| formula | space group | method | mean electron mass [electron masses] |
|---|---|---|---|
| Sc2InYN4 | P2/m | PBEsol | 0.27 |